Calculated properties

At the r²SCAN level, an In atom (with a share of the trapped electrons; neighbours O at 2.06, 2.19, 2.30 and 2.64 Å; nearest metal In at 2.73 Å; 1.56 Å from the defect) at an O vacancy with one H 2.2 Å away (charge -1; as H on metal; the missing O was bonded to 1 Ga and 2 Zn; the metals nearest to the vacant site are In at 1.6 Å, In at 1.8 Å, Ga at 2.5 Å, Zn at 2.6 Å and Zn at 3.2 Å) in amorphous In-Ga-Zn oxide (In:Ga:Zn = 2:1:3) (remark: a learned potential made the glass; the structure isn't a minimum in HSE06; metals trap two of the electrons, and in HSE06 such forms are almost never as stable as charge +1; includes a lasting rearrangement of the glass) shows a defect-induced increase in the s-electron population of the atom's sphere of 0.14. According to harmonic transition-state theory on rev-vdW-DF2, the reaction Ti(CH3)Cl3* + H* → TiCl3* + CH4* on Al-terminated Al3Ti(110) precovered with 17.1 H per nm² (slab area 1.4 × 10⁻¹⁴ cm² per cell) (remark: this method missed its lab check on clean surfaces' barriers; the layer rearranges into a higher form than its reference, and a lower one may exist; the search may have missed a lower arrangement of the layer; may be too fast, as any rise to the separated fragments isn't counted) has a log10(kf/s⁻¹) at 200 °C, per site at unit coverages of 5.9, a log10(kf/s⁻¹) at 300 °C, per site at unit coverages of 6.9 and a log10(kf/s⁻¹) at 400 °C, per site at unit coverages of 7.5. According to DD-PBE0 on HSE06 geometries, C(O)-La(Hf) in monoclinic hafnia [P2_1/c, No. 14] (charge -2, spin 1/2, on the O site with 4 Hf at a mean 2.20 Å, about C1 symmetry, nucleus: O with 3 Hf at 2.04 to 2.17 Å, 2.85 Å from the atom with the most spin) has an a_iso(¹⁷O) of -12.0 MHz, a uniaxial hyperfine constant b of the oxygen-17 nucleus (A∥ = a + 2b) of -4.72 MHz, a ¹⁷O nuclear quadrupole coupling e²Qq/h of -0.80 MHz and an atomic spin population (Voronoi partitioning) of 0.033 electrons. At the LAK on r2SCAN geometries level, an O atom (bonded to 2 In, 1 Ga and 1 Zn at 2.06 to 2.22 Å) in amorphous In-Ga-Zn-O (In:Ga:Zn = 2:3:1) (defect-free, melt-quenched sample 8) (remark: such values missed their lab check; a learned potential made the glass) shows a ¹⁷O C_Q of -1.49 MHz. At the r2SCAN+rVV10 with HSE06 band edges level, the Br(Te) defect in alpha-antimony(III) telluride (at the 3a Wyckoff position, CN = 6 (Sb), d_avg = 3.17 Å, Δμi = 0 for all exchanged species, referenced to the pure elements) (remark: an unsure finite-size correction; not checked against measurements) shows a defect formation energy at mid-gap of -0.38 eV and a favoured charge state with the Fermi energy at the middle of the band gap of 1 e. At the DD-r2SCAN level, F on O's site next to a vacancy of Ga in β-Ga2O3 [C2/m] (on the Ga site with 4 O neighbours at a mean 1.84 Å and the O site with 3 Ga neighbours at a mean 1.91 Å, net spin 1 μB at charge -1 and 0 μB at charge -2, in a metastable form at charge -1) (remark: such values missed their lab check) shows a classical (Franck-Condon) emission energy for radiative electron capture at charge -1 of 1.74 eV and a vertical optical transition energy for electron ionization at q = -2 of 4.55 eV. At the ωB97M-V//ωB97X-D3(BJ) level, the gas-phase dissociative electron attachment e⁻ + RuH(iPr-amd)(CO)2 → RuH(CO)2 + iPr-amd⁻ (iPr-amd: N,N'-diisopropylacetamidinato) (remark: not checked against measurements) shows a thermodynamic energy threshold E_thr at 0 K of 2.25 eV. At the DD-RSH-CAM level, Pd on Sb's site in BiSbTe3 [P2/m] (an ordered alloy) (remark: an unsure finite-size correction; spin-orbit coupling matters here, and is left out; less sure for a partly filled d or f shell; a charge may not be stable; this method missed its lab check) shows a (1−/3−) transition level above the valence band of 0.37 eV and a (1−/3−) transition level below the conduction band of 0.10 eV. According to r2SCAN+rVV10, a lone Bi adatom at a square-microfaceted A step on Ti(0001) (remark: this method missed its lab check on metal adatoms) has an adatom binding energy at the foot of the step, relative to the free atom (negative if bound) of -4.775 eV. According to HSE06 on r2SCAN+rVV10 geometries, the antipolar Pbca phase of ZrO2 with Al substituted on 12.5% of the cation sites and 3.12% of the O sites vacant for charge compensation (epitaxial constraint: polar phase (001), biaxial strain -2%, orientation of lowest energy for this phase, 1 SQS, Zr28Al4O62) (remark: not checked against measurements) has a calculated energy band gap (counting any defect levels) of 5.1 eV. At the HISS level, the V_GaH_3 complex near the Al2O3/GaN(0001) interface (0.8 Å deep in GaN, interface 1, Ga-face (0001) GaN/Al2O3) (remark: one site in one model; a metastable level in HSE06; the same calculation in HSE06 missed its lab check) shows a Fermi level position above the GaN VBM where the stable charge state changes between +1 and 0 of 0.76 eV. According to HSE, Li(Al)-Y(Al) in 2H-aluminum nitride (charge -1, spin 1/2, about Cs symmetry, nucleus: Al with 4 N at 1.84 to 1.91 Å, 1.84 Å from the atom with the most spin, mean of 2 alike) has a quadrupole coupling constant CQ(²⁷Al) of 4.83 MHz, an asymmetry parameter η of 0.82, an atomic spin population (Voronoi partitioning) of -0.001 electrons, a l = 0 projected spin population in the atom's PAW sphere of -0.003 electrons, an integrated p spin density inside the atomic PAW sphere of -0.006 electrons and an atomic d spin population ρd (PAW sphere) of 0.004 electrons. According to r2SCAN+rVV10, wurtzite-structure AlN containing 4.17 at.% indium and 4.17 at.% yttrium relative to total cations (stress-free, single Al44In2Y2N48 special quasirandom structure, lowest-barrier path found without constraints for polarization reversal in 48 formula units) has a transition-state cell volume normalized per cation site of 22.01 Å3, a c/a ratio at the transition state of 1.602 and a calculated energy band gap (at the transition state) of 3.6 eV. According to harmonic transition-state theory on r2SCAN+rVV10//rev-vdW-DF2, adsorbed PF splitting into F* and P* on the Mo/Si-terminated (110) facet of tetragonal MoSi2 (remark: the same calculation in rev-vdW-DF2 missed its lab check on barriers; the saddle is mainly another motion than the bond's breaking) has a log10(k1/s⁻¹), forward step, T = 200 °C of 9.8, a log10(k1/s⁻¹), forward step, T = 300 °C of 10.3, a log10(k1/s⁻¹), forward step, T = 400 °C of 10.6 and a log10(k_rev/s⁻¹) at 300 °C, per site at unit coverages of -1.9. At the ωB97M-V//ωB97X-D3(BJ) level, the gas-phase abstraction Al(C2H5)3 + H → Al(CH3CH)(C2H5)2 + H2 (remark: this method missed its lab check on activation energies) shows an enthalpy of activation at 298 K (doublet pathway, from separated reactants) of 16.8 kJ mol⁻¹. At the r2SCAN+rVV10 level, La,H-codoped t-Hf0.5Zr0.5O2 (P42/nmc) with 3.12% La on the cation sublattice and 1.56% H on the anion sublattice (cell and ions relaxed to zero stress, single Zr16Hf15LaO63H SQS cell) (remark: this method missed its lab check) shows a ΔE relative to the polar Pca2_1 phase of 54.8 meV per formula unit.